Calculated properties

Within harmonic transition-state theory on r2SCAN+rVV10//rev-vdW-DF2, the reaction Rh(MeCp)(chd)* → Rh(cyclo[C(CH2)CHCHCHCH])(chd)* + H* on Rh(211) precovered with 11.2 H per nm² (1.78 nm² cell, chd: 1,3-cyclohexadiene) (remark: the same calculation in rev-vdW-DF2 missed its lab check on clean surfaces' barriers; an adsorbate's ring lies on the surface, and has nearly left its metal; the saddle has no imaginary mode on a rigid slab; the slab's lower magnetic state isn't used; may be too fast, as any rise to the separated fragments isn't counted) is found to have a 200 °C forward rate constant, log10(k/s⁻¹) of 5.8, a 300 °C forward rate constant, log10(k/s⁻¹) of 6.9 and a 400 °C forward rate constant, log10(k/s⁻¹) of 7.7.